Calculated properties

F₆PbTl₂ (Fm-3m); r²SCAN+rVV10; bulk modulus: 25 GPa
B2 PdAl (Pm-3m), no spin; GGA-PBE; bulk modulus: 155 GPa
HfVF8 (Cmmm); r²SCAN+rVV10; bulk modulus: 64 GPa
AlNaO₆Pd₂ (P-31m); r²SCAN+rVV10; bulk modulus: 70 GPa
C14 Ni₃SiTa₂; r²SCAN; bulk modulus: 240 GPa
BaIr₃Sn₄ (P4/mmm); r²SCAN; bulk modulus: 113 GPa
IrGe (P213); r²SCAN; bulk modulus: 128 GPa
Li₂MoO₅Si (P4/nmm), without spin polarization; r²SCAN; bulk modulus: 109 GPa
Ca3Pt2Cu2Si4 (Immm); r²SCAN; bulk modulus: 96 GPa
CoSbS (P213); GGA-PBE; bulk modulus: 116 GPa
AgCuZn₂ (Fm-3m); r²SCAN; bulk modulus: 120 GPa
F₂Li₆MgMoO₆ (Fm-3m); r²SCAN; bulk modulus: 132 GPa